DFT results

formula & symmetry & case & theory & remark & ionization potential [eV] \\
\hline
monoclinic VAlO$_3$ & P2$_1$/m, #11 & (100)-oriented surface, d$_{slab}$ = 9.8 Å & HISS & not the ground state & 7.15 \\
tetragonal Al$_2$BP$_2$As & I$\bar{4}$m2, #119 & (100)-oriented surface, d$_{slab}$ = 7.3 Å & optB86b-vdW & - & 5.04 \\
orthorhombic Ca$_2$CdSb$_2$ & Cmc2$_1$, #36 & (100)-oriented surface, d$_{slab}$ = 9.2 Å & DFT-r2SCAN & - & 4.20 \\
CuC$_3$NH$_4$I & - & neutral N-on-C antisite (next to 1 H) in a sheet, periodic cell with 40 atoms & r²SCAN+rVV10 & doubtful & 4.26 \\